Relaxed structures from a DFT study of Zn on Si's site near the interface of amorphous SiO2 on amorphous InGaZnO4

They can include metastable forms and reference structures, such as a clean host or a free molecule. Learned potentials proposed many of the starting structures, and made any amorphous part.

A periodic cell (Ga20In20O150Si34Zn21, net moment 2 μB), relaxed in r2SCAN:
245
Lattice="11 0 0 0 11 0 0 0 26.3236" pbc="T T T"
O 4.436 10.204 0.079
Si 9.768 10.186 0.224
Zn 9.114 2.158 0.456
O 10.331 0.655 0.635
O 4.322 4.012 0.633
O 1.703 7.365 0.572
O 2.05 2.415 0.682
O 6.887 4.626 0.656
Zn 0.34 5.912 0.651
O 8.171 10.059 0.681
O 1.899 10.267 0.707
O 7.251 1.806 0.886
In 5.375 6.015 0.941
O 9.472 6.26 1.091
O 6.489 7.815 1.081
O 10.417 8.995 1.098
In 8.517 7.966 1.599
In 1.195 0.891 1.807
Ga 7.548 0.369 1.926
Zn 2.799 3.876 1.906
Ga 1.136 8.685 1.934
O 9.27 3.396 1.961
Zn 4.271 10.021 2.038
O 1.028 4.774 2.173
Zn 7.447 3.76 2.385
O 4.338 5.752 2.705
O 5.997 10.688 2.666
O 2.916 8.787 2.823
Ga 10.726 3.663 2.953
O 5.83 2.931 3.076
O 3.372 0.451 3.244
O 0.283 7.508 3.16
O 0.726 10.299 3.152
O 0.56 2.083 3.432
O 8.54 0.378 3.504
O 8.181 8.383 3.591
O 3.215 3.423 3.734
Ga 5.038 4.424 3.818
O 6.956 5.271 3.795
Zn 3.814 7.32 3.786
Zn 1.008 5.885 3.868
In 5.229 1.214 4.026
Zn 7.122 9.88 4.169
Ga 2.314 10.178 4.15
In 10.431 0.54 4.525
O 5.371 8.248 4.51
O 10.39 4.512 4.575
Zn 6.888 7.099 4.665
In 9.965 8.021 4.683
O 2.526 6.303 4.947
Ga 2.484 2.279 4.965
In 8.352 4.721 5.32
O 1.688 0.645 5.413
O 6.273 0.021 5.483
O 4.829 4.795 5.606
O 10.413 9.78 5.638
O 8.559 6.767 5.746
O 2.641 9.123 5.657
O 4.219 1.914 5.797
O 7.122 3.097 5.819
O 0.178 6.988 6.114
O 9.873 1.808 6.177
Zn 4.994 9.071 6.188
O 1.843 3.548 6.314
Ga 3.123 5.027 6.283
Zn 10.837 3.57 6.358
Ga 1.889 7.578 6.433
In 7.762 1.232 6.55
Ga 5.588 3.586 6.84
O 6.245 7.894 7.174
In 1.976 10.517 7.235
O 9.36 4.677 7.312
Ga 4.477 0.94 7.38
O 2.961 6.436 7.449
Ga 9.967 6.527 7.462
Zn 10.075 9.717 7.532
O 4.285 10.139 7.639
O 8.232 10.491 7.571
O 5.983 1.812 7.866
O 3.935 3.9 7.891
O 6.482 4.869 7.933
Ga 7.545 8.84 7.986
O 1.532 8.642 8.143
O 2.824 1.221 8.233
Zn 10.242 1.586 8.289
Ga 2.329 2.992 8.349
O 9.222 8.044 8.255
O 0.275 10.996 8.372
Zn 5.694 6.632 8.518
O 8.409 2.176 8.589
Ga 7.955 4.001 8.644
O 0.473 3.159 8.694
O 0.317 6.061 8.762
In 2.228 6.936 9.366
O 4.279 7.681 9.555
Ga 6.705 1.45 9.671
Ga 10.761 4.584 9.692
O 6.861 9.188 9.683
Zn 4.787 4.1 9.753
In 4.752 9.634 9.823
Zn 0.911 9.627 9.917
O 8.916 4.87 9.994
O 6.562 3.291 10.125
O 5.077 0.64 10.175
O 3.038 3.045 10.19
O 3.533 5.55 10.541
O 6.307 6.269 10.479
O 10.296 10.349 10.749
O 2.746 10.116 10.761
In 3.086 1.131 10.883
In 8.411 9.563 10.944
O 7.768 0.807 11.134
O 1.362 7.99 11.057
Ga 7.948 5.956 11.195
O 0.593 4.987 11.294
Ga 4.738 6.796 11.31
O 9.896 2.661 11.414
Zn 2.447 4.282 11.534
Ga 10.504 0.935 11.678
O 9.006 7.38 11.652
In 7.889 2.893 11.846
O 1.237 1.513 11.937
O 4.732 8.556 12.08
In 0.148 6.897 12.318
O 5.748 2.649 12.54
O 7.602 4.827 12.622
Zn 10.932 3.803 12.713
In 2.666 8.988 12.702
O 7.541 9.454 12.841
O 3.595 1.117 13.004
O 4.524 5.827 13.066
O 9.907 0.087 13.293
Zn 7.87 0.338 13.335
O 2.371 4.3 13.438
O 2.158 6.992 13.433
Si 5.063 1.502 13.522
O 10.29 5.489 13.623
Zn 8.52 7.923 13.588
O 10.434 8.434 13.642
Ga 5.737 9.205 13.57
O 5.921 0.159 13.689
In 5.942 4.439 13.848
O 1.335 10.275 13.834
O 8.239 2.172 13.94
Si 3.06 5.708 13.89
In 1.732 1.5 13.995
Si 10.759 9.939 14.103
O 10.906 2.611 14.222
O 6.619 7.772 14.461
O 4.039 9.276 14.537
O 5.123 2.634 14.702
Si 9.454 2.556 14.966
Si 9.803 5.471 15.162
O 8.684 6.67 15.355
O 9.127 4.051 15.513
O 3.469 5.695 15.462
O 6.398 5.306 15.577
O 10.257 10.065 15.641
Si 7.039 6.748 15.66
O 2.372 1.888 15.842
O 0.07 5.733 16.111
Si 4.045 9.666 16.131
O 9.601 1.553 16.217
O 5.325 10.634 16.315
O 7.841 10.707 16.59
Si 9.428 0.008 16.66
O 2.732 10.435 16.666
O 4.418 3.706 16.958
Si 3.636 5.11 16.97
O 6.733 7.375 17.11
O 4.29 8.393 17.075
Si 2.523 0.99 17.154
Si 6.464 0.18 17.309
O 6.298 1.79 17.407
O 2.139 4.929 17.57
Si 0.622 5.483 17.601
Si 5.312 7.456 17.904
Si 4.969 2.566 17.953
O 4.518 6.054 17.957
O 1.224 1.085 18.101
O 3.787 1.459 18.073
O 9.975 10.746 18.146
O 0.592 6.93 18.325
O 10.658 4.455 18.389
O 6.369 10.548 18.791
Si 10.943 0.73 18.999
O 10.051 2.043 19.3
O 5.374 3.241 19.363
O 5.737 8.048 19.352
Si 10.391 3.56 19.712
O 2.598 8.012 19.675
Si 1.126 7.333 19.782
Si 5.848 9.565 19.957
O 0.406 0.031 20.366
O 3.18 4.223 20.375
O 4.324 9.897 20.405
O 0.132 8.408 20.467
O 0.739 3.462 20.6
O 9.192 4.202 20.59
Si 4.75 3.972 20.655
O 1.224 6.019 20.713
O 5.388 5.446 20.93
Si 3.308 8.764 20.935
Si 1.791 4.559 21.1
Si 0.601 9.731 21.289
O 6.757 9.684 21.276
O 2.143 9.532 21.745
O 4.007 7.621 21.848
O 4.942 3.074 21.967
Si 8.801 4.096 22.162
Si 5.046 6.424 22.176
O 7.548 3.116 22.34
O 6.095 0.897 22.545
O 6.415 7.109 22.639
O 10.767 9.895 22.632
O 1.981 4.522 22.702
Si 6.761 10.456 22.729
O 8.495 5.55 22.815
Si 6.142 2.477 22.904
O 10.15 3.617 22.934
O 8.859 8.141 23.121
O 8.324 10.714 23.102
O 4.394 5.5 23.366
Si 7.835 6.914 23.365
Si 9.436 9.616 23.458
Si 2.962 4.954 23.899
O 6.064 9.591 23.889
O 5.909 2.796 24.425
Si 10.496 3.609 24.512
O 2.299 6.222 24.674
O 0.657 2.497 24.756
O 3.031 3.614 24.858
O 2.627 8.975 24.923
O 2.714 0.814 25.033
O 7.557 6.799 24.96
O 9.869 9.795 25.002
O 9.055 3.222 25.215
O 10.769 5.037 25.25
Si 2.146 2.325 25.375
Si 2.712 7.479 25.607
In 5.905 8.769 25.679
Si 2.926 10.356 25.766
In 8.578 5.217 25.899
O 4.298 7.284 25.967
Zn 5.973 2.94 26.246

A periodic cell (Ga20In20O150Si34Zn21, charge -2), relaxed in r2SCAN:
245
Lattice="11 0 0 0 11 0 0 0 26.3236" pbc="T T T"
O 4.396 10.184 0.092
Si 9.661 10.123 0.186
Zn 8.952 2.157 0.388
O 10.189 0.629 0.491
O 1.984 2.358 0.587
Zn 0.374 5.864 0.572
O 1.676 7.375 0.559
O 8.058 10.001 0.605
O 4.292 4.083 0.69
O 6.903 4.643 0.653
O 1.84 10.262 0.673
O 7.113 1.782 0.804
In 5.263 5.918 0.964
O 9.525 6.251 1.02
O 6.451 7.722 1.077
O 10.345 9.018 1.14
In 8.47 7.88 1.552
In 0.986 0.882 1.668
Ga 7.465 0.363 1.835
Zn 2.809 3.773 1.819
O 9.211 3.419 1.867
Ga 1.113 8.691 1.922
O 1.025 4.741 2.112
Zn 4.276 10.045 2.069
Zn 7.391 3.791 2.385
O 6.02 10.634 2.7
O 4.369 5.849 2.833
O 2.9 8.809 2.812
Ga 10.662 3.69 2.88
O 0.712 10.315 3.124
O 5.846 2.895 3.177
O 0.319 7.497 3.159
O 3.461 0.443 3.34
O 8.573 0.404 3.336
O 0.433 2.066 3.282
O 8.192 8.321 3.536
O 3.141 3.428 3.738
Zn 1.139 5.864 3.74
Ga 4.939 4.38 3.79
O 6.996 5.271 3.791
Zn 3.813 7.388 3.854
In 5.322 1.152 4.116
Zn 7.372 9.938 4.137
Ga 2.304 10.213 4.119
In 10.42 0.578 4.467
O 10.386 4.513 4.529
Zn 6.873 7.09 4.576
O 5.375 8.261 4.576
In 9.97 7.991 4.652
Ga 2.573 2.25 5.018
O 2.503 6.306 4.986
In 8.358 4.743 5.332
O 1.624 0.68 5.385
O 6.461 10.961 5.497
O 4.811 4.733 5.6
O 2.495 9.152 5.632
O 9.98 9.853 5.551
O 7.178 3.09 5.812
O 8.562 6.784 5.756
O 4.24 1.83 5.861
O 9.918 1.817 6.154
O 0.166 7.122 6.16
Zn 5.198 9.197 6.196
Zn 10.863 3.586 6.289
Ga 3.132 5.026 6.3
O 1.873 3.542 6.357
Ga 1.907 7.583 6.459
In 7.849 1.241 6.58
Ga 5.642 3.596 6.837
In 1.996 10.531 7.219
O 9.439 4.703 7.311
O 6.275 7.948 7.269
O 2.968 6.425 7.471
Ga 9.955 6.572 7.453
Zn 9.989 9.787 7.474
Ga 4.475 0.977 7.577
O 4.284 10.152 7.599
O 6.043 1.848 7.793
O 6.567 4.927 7.843
O 3.992 3.896 7.942
O 8.155 10.584 7.851
Ga 7.56 8.856 8.125
O 2.761 1.237 8.246
O 1.625 8.671 8.198
Zn 10.313 1.627 8.326
O 9.254 8.096 8.27
O 0.251 10.973 8.321
Ga 2.36 3.023 8.392
O 8.485 2.227 8.546
Zn 5.728 6.608 8.537
Ga 7.971 4.026 8.653
O 0.518 3.181 8.773
O 0.338 6.127 8.764
In 2.258 6.95 9.394
Ga 6.758 1.446 9.55
O 4.315 7.637 9.585
Ga 10.768 4.65 9.652
Zn 4.816 4.083 9.835
O 6.858 9.056 9.837
In 4.759 9.601 9.804
O 5.034 0.658 9.896
Zn 0.924 9.635 9.908
O 6.617 3.296 10.024
O 8.94 4.897 9.992
O 3.09 3.029 10.233
O 6.286 6.14 10.521
O 3.487 5.546 10.608
O 2.794 10.125 10.776
O 10.37 10.39 10.83
O 7.697 0.751 10.997
In 3.155 1.129 10.979
In 8.417 9.714 10.981
O 1.371 8.002 11.083
O 0.548 4.976 11.315
Ga 7.938 5.878 11.266
Ga 4.751 6.744 11.361
O 9.798 2.555 11.455
Zn 2.367 4.253 11.534
O 8.995 7.317 11.697
Ga 10.613 0.937 11.826
In 7.772 2.747 11.85
O 1.298 1.646 12.003
O 4.743 8.519 12.101
In 0.134 6.911 12.325
O 5.742 2.546 12.43
Zn 10.646 3.84 12.636
O 7.618 4.701 12.659
In 2.679 8.961 12.715
O 7.602 9.497 12.899
O 3.62 1.124 13.076
O 4.569 5.736 13.108
O 9.942 0.077 13.389
O 2.187 6.891 13.403
O 2.448 4.191 13.482
Si 5.115 1.55 13.578
O 10.247 5.505 13.636
Zn 8.531 7.908 13.573
Ga 5.763 9.213 13.557
O 5.939 0.151 13.702
Zn 7.913 0.272 13.671
O 10.434 8.412 13.693
O 1.385 10.195 13.792
In 5.941 4.234 13.928
Si 3.111 5.649 13.907
In 1.934 2.041 14.019
O 8.242 2.14 14.049
Si 10.841 9.912 14.138
O 10.89 2.702 14.188
O 6.64 7.739 14.403
O 4.093 9.241 14.554
O 5.076 2.538 14.833
Si 9.494 2.573 15.009
Si 9.79 5.479 15.182
O 8.675 6.665 15.413
O 3.444 5.68 15.494
O 9.139 4.056 15.578
O 6.386 5.295 15.575
Si 7.019 6.734 15.63
O 10.351 10.044 15.694
O 2.127 2.042 16.004
O 0.097 5.752 16.08
Si 4.079 9.713 16.114
O 9.735 1.562 16.245
O 5.401 10.616 16.331
O 7.91 10.775 16.545
O 2.773 10.546 16.551
Si 9.514 0.018 16.67
Si 3.63 5.145 17.015
O 6.682 7.43 17.048
O 4.415 3.76 17.056
O 4.241 8.476 17.132
Si 2.508 1.037 17.174
Si 6.527 0.207 17.303
O 6.343 1.81 17.435
O 2.13 4.993 17.625
Si 0.614 5.542 17.584
Si 5.297 7.518 17.89
O 3.822 1.461 18.044
Si 4.997 2.575 17.96
O 4.501 6.123 17.975
O 9.988 10.744 18.181
O 1.313 0.958 18.259
O 0.566 7.011 18.268
O 10.627 4.528 18.364
O 6.468 10.56 18.789
Si 10.944 0.728 19.05
O 10.076 2.078 19.231
O 5.777 8.078 19.338
O 5.399 3.197 19.402
O 2.6 8.086 19.611
Si 10.38 3.596 19.663
Si 1.136 7.393 19.718
Si 5.889 9.593 19.944
O 3.189 4.193 20.379
O 0.15 8.446 20.445
O 4.354 9.934 20.354
O 0.271 0.079 20.483
O 0.73 3.507 20.543
O 9.164 4.197 20.539
O 1.262 6.052 20.599
Si 4.759 3.944 20.675
O 5.382 5.431 20.925
Si 3.325 8.809 20.879
Si 1.789 4.595 21.047
Si 0.599 9.745 21.316
O 6.753 9.701 21.293
O 2.168 9.594 21.689
O 4.003 7.641 21.777
O 4.938 3.056 21.995
Si 8.778 4.071 22.114
Si 5.014 6.425 22.154
O 7.541 3.071 22.278
O 6.1 0.885 22.62
O 1.905 4.625 22.647
O 8.444 5.521 22.745
O 6.374 7.096 22.653
O 10.819 9.798 22.699
Si 6.783 10.448 22.762
Si 6.152 2.479 22.937
O 10.136 3.602 22.871
O 8.834 8.1 23.001
O 8.367 10.687 23.075
O 4.326 5.51 23.321
Si 7.817 6.885 23.334
Si 9.429 9.537 23.436
Si 2.909 4.933 23.869
O 6.127 9.562 23.926
O 5.986 2.856 24.445
Si 10.474 3.552 24.454
O 0.605 2.404 24.668
O 2.964 3.518 24.678
O 2.277 6.178 24.709
O 7.619 6.785 24.931
O 2.606 8.951 24.904
O 2.694 0.758 24.969
O 9.797 9.614 25
O 9.023 3.19 25.13
O 10.784 4.962 25.204
Si 2.106 2.271 25.283
Si 2.703 7.461 25.606
In 5.894 8.747 25.723
Si 2.897 10.33 25.755
In 8.567 5.164 25.894
O 4.282 7.283 25.956
Zn 5.762 3.035 26.288

A periodic cell (Ga20In20O150Si34Zn21, charge -1, net moment 1 μB), relaxed in r2SCAN:
245
Lattice="11 0 0 0 11 0 0 0 26.3236" pbc="T T T"
O 7.812 9.632 0.114
O 6.467 4.612 0.341
In 8.552 4.776 0.36
O 1.481 7.688 0.506
O 7.192 1.586 0.747
Zn 0.208 6.203 0.835
O 2.159 2.742 0.873
In 5.28 6.118 0.912
O 2.055 10.575 0.865
Ga 5.738 0.521 1.025
O 4.626 2.068 1.041
O 9.287 6.457 1.212
O 10.118 9.396 1.185
O 6.151 7.927 1.36
In 8.27 8.134 1.614
Ga 0.884 8.992 1.811
O 8.976 3.663 2.105
In 2.01 1.163 2.318
Zn 2.676 4.118 2.264
O 0.893 4.931 2.272
Zn 7.85 2.175 2.551
O 4.26 5.325 2.574
Zn 4.974 9.036 2.615
O 6.028 10.68 2.606
O 3.057 8.464 2.736
Ga 10.614 3.683 2.867
O 0.241 1.999 3.075
O 5.979 2.735 3.143
O 0.229 7.653 3.076
O 0.887 10.309 3.211
O 3.512 0.114 3.433
O 2.929 2.75 3.601
O 8.11 8.607 3.611
Ga 5.539 4.416 3.741
Zn 3.723 6.959 3.811
O 6.927 5.598 3.871
Zn 7.544 10.387 3.902
O 8.526 1.031 4.012
Zn 0.754 6.006 4.01
Ga 2.465 9.729 3.994
In 5.132 1.139 4.169
O 5.182 8.154 4.439
In 10.612 0.695 4.584
O 10.404 4.519 4.562
In 9.95 8.212 4.611
O 2.44 6.144 4.945
Zn 6.889 7.361 4.882
In 8.394 4.855 5.226
Ga 2.549 2.251 5.309
O 4.723 4.54 5.417
O 6.329 10.889 5.396
O 1.57 0.736 5.53
O 10.057 9.974 5.609
O 7.181 3.222 5.675
O 8.644 6.897 5.696
O 2.578 9.091 5.676
O 4.23 1.827 5.975
O 0.196 7.124 6.024
Zn 5.129 9.308 6.059
In 7.902 1.306 6.293
O 10.017 1.908 6.275
Ga 3.174 5.024 6.319
O 1.861 3.621 6.423
Zn 10.845 3.678 6.398
Ga 1.897 7.594 6.515
Ga 5.649 3.593 6.788
O 6.299 7.988 7.035
In 2.023 10.56 7.235
O 9.401 4.821 7.26
O 3.028 6.463 7.438
Ga 9.956 6.669 7.377
Zn 9.975 9.936 7.533
O 6.128 1.883 7.644
O 4.254 10.166 7.581
O 6.545 4.993 7.749
O 8.082 10.709 7.733
Ga 4.53 0.988 7.752
O 4.011 3.952 7.917
Ga 7.529 8.953 7.972
O 9.23 8.195 8.167
O 1.593 8.68 8.166
O 2.758 1.289 8.299
Zn 10.341 1.688 8.323
O 0.289 0.018 8.402
Ga 2.376 3.081 8.44
Zn 5.713 6.68 8.44
O 8.518 2.312 8.478
Ga 7.957 4.097 8.595
O 0.344 6.204 8.687
O 0.53 3.278 8.779
Ga 6.93 1.453 9.352
In 2.268 6.997 9.387
O 4.342 7.66 9.517
Ga 10.75 4.753 9.617
O 5.08 0.708 9.713
O 6.854 9.037 9.701
Zn 4.864 4.125 9.835
In 4.772 9.627 9.787
O 6.639 3.298 9.935
O 8.926 4.978 9.926
Zn 0.911 9.673 9.929
O 3.136 3.082 10.243
O 6.245 6.101 10.479
O 3.432 5.602 10.582
O 2.827 10.144 10.739
O 10.328 10.357 10.845
O 7.696 0.712 10.869
In 3.128 1.158 10.93
In 8.378 9.662 10.949
O 1.363 8.034 11.083
Ga 7.909 5.873 11.239
O 0.499 5.026 11.298
Ga 4.735 6.747 11.335
O 9.754 2.557 11.43
Zn 2.321 4.292 11.502
O 8.954 7.324 11.689
Ga 10.56 0.935 11.804
In 7.716 2.688 11.783
O 1.259 1.632 11.947
O 4.738 8.52 12.056
O 5.697 2.522 12.36
In 0.127 6.935 12.351
Zn 10.564 3.872 12.606
O 7.615 4.661 12.601
In 2.669 8.97 12.708
O 7.566 9.497 12.868
O 3.579 1.117 13.028
O 4.541 5.714 13.072
O 9.907 0.087 13.39
O 2.402 4.171 13.434
O 2.174 6.879 13.403
Si 5.074 1.543 13.53
Ga 5.733 9.211 13.539
Zn 8.503 7.913 13.574
O 5.898 0.142 13.669
Zn 7.879 0.24 13.72
O 10.253 5.528 13.671
O 10.401 8.425 13.7
O 1.357 10.21 13.76
In 5.938 4.212 13.876
Si 3.085 5.611 13.88
In 1.879 2.023 13.98
O 8.186 2.125 14
O 10.837 2.711 14.145
Si 10.819 9.929 14.132
O 6.612 7.746 14.39
O 4.037 9.239 14.504
O 5.048 2.537 14.778
Si 9.434 2.573 14.958
Si 9.747 5.465 15.205
O 8.637 6.664 15.417
O 9.05 4.047 15.524
O 6.349 5.279 15.518
O 3.409 5.56 15.468
Si 6.974 6.718 15.607
O 10.358 10.074 15.698
O 2.088 1.993 15.972
Si 4.005 9.676 16.081
O 9.673 1.584 16.212
O 0.007 5.651 16.185
O 5.342 10.557 16.303
O 7.865 10.761 16.42
O 2.711 10.508 16.549
Si 9.464 0.04 16.63
Si 3.589 5.006 16.983
O 6.585 7.375 17.027
O 4.149 8.403 17.049
O 4.476 3.686 17.093
Si 2.43 1.001 17.168
Si 6.497 0.119 17.256
O 6.292 1.705 17.483
O 2.096 4.726 17.571
Si 0.622 5.386 17.644
Si 5.176 7.438 17.834
O 4.365 6.058 17.941
Si 4.959 2.479 18.022
O 3.735 1.417 18.064
O 1.209 0.934 18.237
O 9.843 10.803 18.169
O 0.761 6.855 18.304
O 10.632 4.471 18.543
O 6.506 10.395 18.704
Si 10.865 0.68 19.076
O 5.643 7.969 19.292
O 10.069 2.048 19.432
O 5.368 3.057 19.492
O 2.708 8.121 19.6
Si 1.358 7.238 19.737
Si 10.381 3.569 19.863
Si 5.926 9.457 19.879
O 4.462 9.937 20.423
O 0.18 10.86 20.421
O 0.285 8.176 20.502
O 1.704 5.891 20.563
O 0.709 3.477 20.77
O 3.219 3.652 20.807
Si 4.823 3.777 20.823
O 9.225 4.231 20.8
O 5.134 5.371 20.907
Si 3.366 8.852 20.901
Si 1.889 4.438 21.242
O 6.9 9.425 21.157
Si 0.585 9.569 21.286
O 2.165 9.619 21.666
O 3.973 7.667 21.825
Si 4.956 6.425 22.128
O 5.434 3.089 22.157
O 6.349 0.66 22.274
Si 8.894 3.996 22.382
O 8.043 2.626 22.46
O 6.39 7.009 22.49
O 10.737 9.537 22.631
Si 6.775 10.141 22.625
O 1.927 4.655 22.843
Si 6.543 2.142 22.852
O 8.893 7.593 22.963
O 8.022 5.139 23.122
O 10.29 3.889 23.185
O 8.278 10.147 23.272
O 4.347 5.603 23.413
Si 9.453 9.034 23.433
Si 7.639 6.678 23.455
O 5.766 9.506 23.689
Si 2.906 5.167 24.003
O 6.472 2.099 24.475
O 2.219 6.491 24.663
Si 10.534 3.739 24.786
O 0.772 2.692 24.928
O 7.209 6.957 24.993
O 9.901 8.908 24.976
O 2.68 9.265 25.045
O 3.128 3.901 25.051
O 2.9 1.112 25.227
Zn 8.226 1.516 25.369
O 9.083 3.244 25.372
In 6.036 8.688 25.524
Si 2.237 2.589 25.587
O 10.742 5.079 25.646
Si 2.612 7.732 25.64
O 9.701 0.454 25.725
Si 3.054 10.614 25.907
O 4.169 7.408 26.045
Zn 5.838 2.938 26.079
Si 9.428 9.959 26.126
O 4.669 10.386 26.315

A periodic cell (Ga20In20O150Si34Zn21, net moment 2 μB), relaxed in r2SCAN:
245
Lattice="11 0 0 0 11 0 0 0 26.3236" pbc="T T T"
O 7.818 9.611 0.104
O 6.46 4.606 0.333
In 8.544 4.776 0.353
O 1.484 7.656 0.51
O 7.129 1.606 0.742
Zn 0.203 6.186 0.831
O 2.199 2.693 0.876
In 5.283 6.113 0.917
O 2.029 10.54 0.863
Ga 5.674 0.533 1.006
O 4.623 2.106 0.962
O 9.288 6.436 1.248
O 10.118 9.375 1.183
O 6.147 7.925 1.366
In 8.269 8.122 1.607
Ga 0.884 8.981 1.798
O 8.972 3.65 2.1
In 1.983 1.13 2.323
Zn 2.689 4.092 2.259
O 0.903 4.907 2.267
Zn 7.817 2.188 2.553
O 4.256 5.32 2.581
Zn 4.968 9.037 2.604
O 5.995 10.701 2.592
O 3.054 8.451 2.731
Ga 10.609 3.676 2.858
O 0.247 2 3.103
O 0.237 7.65 3.082
O 6.014 2.746 3.231
O 0.873 10.297 3.22
O 3.487 0.102 3.44
O 2.95 2.729 3.602
O 8.108 8.624 3.603
Ga 5.535 4.424 3.749
Zn 3.728 6.951 3.804
O 6.922 5.611 3.863
Zn 7.516 10.4 3.876
O 8.513 1.036 4.023
Zn 0.763 5.999 3.991
Ga 2.454 9.701 3.988
In 5.097 1.15 4.158
O 5.176 8.161 4.438
In 10.594 0.695 4.599
O 10.408 4.516 4.561
In 9.949 8.221 4.601
Zn 6.892 7.38 4.856
O 2.436 6.155 4.951
In 8.402 4.87 5.187
Ga 2.534 2.256 5.307
O 4.731 4.558 5.434
O 6.307 10.9 5.391
O 1.542 0.757 5.558
O 10.054 9.972 5.622
O 8.637 6.907 5.693
O 2.579 9.099 5.684
O 7.219 3.263 5.768
O 4.212 1.831 5.99
O 0.187 7.133 6.028
Zn 5.116 9.316 6.054
In 7.869 1.299 6.275
O 9.982 1.91 6.305
Ga 3.168 5.032 6.318
O 1.847 3.627 6.424
Zn 10.827 3.676 6.396
Ga 1.893 7.594 6.504
Ga 5.643 3.603 6.801
O 6.289 8.007 7.048
In 2.012 10.565 7.237
O 9.384 4.837 7.267
O 3.022 6.47 7.442
Ga 9.943 6.689 7.372
Zn 9.969 9.943 7.539
O 4.249 10.179 7.591
Ga 4.52 1.001 7.745
O 6.119 1.896 7.673
O 8.077 10.735 7.748
O 6.494 4.979 7.845
O 3.989 3.952 7.912
Ga 7.52 8.978 7.974
O 9.214 8.207 8.18
O 1.581 8.687 8.168
O 2.75 1.288 8.339
Zn 10.312 1.687 8.328
O 0.281 0.028 8.416
Ga 2.352 3.091 8.424
Zn 5.701 6.712 8.439
O 8.501 2.335 8.566
Ga 7.986 4.123 8.559
O 0.327 6.217 8.694
O 0.509 3.282 8.774
Ga 6.904 1.468 9.392
In 2.253 7.004 9.379
O 4.328 7.68 9.523
Ga 10.747 4.759 9.618
O 5.068 0.72 9.742
O 6.84 9.068 9.706
Zn 4.843 4.163 9.789
In 4.757 9.645 9.774
O 8.918 4.974 9.937
Zn 0.886 9.659 9.916
O 6.58 3.279 10.032
O 3.114 3.102 10.236
O 6.252 6.148 10.49
O 3.439 5.616 10.572
O 2.812 10.135 10.738
In 3.067 1.155 10.838
O 10.297 10.35 10.832
O 7.668 0.741 10.944
In 8.355 9.656 10.965
O 1.362 8.041 11.089
Ga 7.922 5.93 11.208
O 0.505 5.042 11.294
Ga 4.725 6.783 11.311
O 9.798 2.58 11.431
Zn 2.332 4.311 11.499
O 8.959 7.371 11.689
Ga 10.54 0.924 11.775
In 7.782 2.74 11.779
O 1.246 1.599 11.924
O 4.734 8.534 12.072
In 0.131 6.944 12.35
O 5.723 2.62 12.489
Zn 10.627 3.881 12.623
O 7.657 4.714 12.584
In 2.662 8.981 12.705
O 7.549 9.5 12.899
O 3.585 1.131 12.967
O 4.527 5.738 13.06
O 9.91 0.097 13.382
O 2.396 4.165 13.427
O 2.168 6.884 13.412
Si 5.051 1.497 13.505
Zn 8.523 7.929 13.594
Ga 5.729 9.18 13.564
O 5.892 0.15 13.703
Zn 7.892 0.254 13.698
O 10.263 5.538 13.671
O 10.422 8.444 13.701
In 5.999 4.386 13.823
O 1.367 10.255 13.77
In 1.831 1.942 13.944
Si 3.07 5.606 13.878
O 8.188 2.144 13.976
Si 10.826 9.949 14.135
O 10.844 2.708 14.163
O 6.626 7.72 14.409
O 4.036 9.233 14.518
O 5.079 2.629 14.681
Si 9.426 2.58 14.957
Si 9.775 5.468 15.21
O 8.672 6.675 15.436
O 9.051 4.059 15.511
O 3.44 5.542 15.455
O 6.388 5.276 15.555
Si 7.015 6.723 15.646
O 10.364 10.091 15.696
O 2.262 1.932 15.895
Si 4.005 9.631 16.109
O 9.638 1.583 16.205
O 0.046 5.623 16.177
O 5.334 10.529 16.318
O 7.861 10.731 16.424
Si 9.454 0.037 16.634
O 2.712 10.45 16.606
O 4.497 3.624 17.015
Si 3.618 4.967 16.963
O 4.169 8.339 17.046
O 6.62 7.367 17.062
Si 2.457 0.974 17.157
Si 6.498 0.081 17.271
O 6.287 1.673 17.469
O 2.129 4.687 17.554
Si 0.66 5.365 17.641
O 4.419 5.991 17.933
Si 5.198 7.396 17.858
Si 4.966 2.458 18.022
O 1.175 0.995 18.146
O 3.738 1.402 18.085
O 9.842 10.807 18.169
O 0.813 6.838 18.284
O 10.662 4.462 18.538
O 6.507 10.364 18.716
Si 10.876 0.699 19.05
O 5.646 7.938 19.313
O 10.066 2.051 19.425
O 5.378 3.089 19.459
O 2.735 8.088 19.618
Si 1.365 7.231 19.734
Si 10.396 3.567 19.863
Si 5.932 9.428 19.901
O 4.471 9.909 20.443
O 0.264 10.878 20.371
O 0.287 8.193 20.457
O 1.665 5.886 20.581
O 0.725 3.449 20.765
O 3.23 3.679 20.762
Si 4.832 3.791 20.805
O 9.25 4.247 20.797
O 5.163 5.377 20.915
Si 3.375 8.825 20.925
Si 1.891 4.428 21.237
O 6.913 9.4 21.171
Si 0.597 9.577 21.255
O 2.167 9.59 21.677
O 3.977 7.646 21.857
O 5.427 3.073 22.127
O 6.357 0.653 22.241
Si 4.973 6.411 22.153
O 8.04 2.639 22.426
Si 8.908 4 22.375
O 6.398 7.008 22.526
O 10.709 9.575 22.572
Si 6.775 10.141 22.629
Si 6.548 2.136 22.816
O 1.948 4.616 22.839
O 8.903 7.613 22.98
O 8.053 5.149 23.125
O 10.298 3.863 23.185
O 8.273 10.166 23.288
O 4.365 5.569 23.425
Si 9.461 9.064 23.422
Si 7.662 6.682 23.473
O 5.763 9.519 23.697
Si 2.921 5.127 24.006
O 6.474 2.091 24.44
O 2.225 6.439 24.677
Si 10.519 3.727 24.791
O 0.762 2.689 24.962
O 3.144 3.851 25.044
O 7.236 6.953 25.015
O 9.945 8.967 24.956
O 2.659 9.224 25.038
O 2.858 1.063 25.205
Zn 8.196 1.515 25.373
O 9.061 3.238 25.364
In 6.036 8.679 25.521
Si 2.239 2.55 25.581
O 10.71 5.074 25.646
Si 2.611 7.694 25.639
O 9.671 0.483 25.798
Si 3.025 10.575 25.895
Zn 5.8 2.97 25.994
O 4.173 7.39 26.041
Si 9.429 9.965 26.133
O 4.637 10.357 26.318
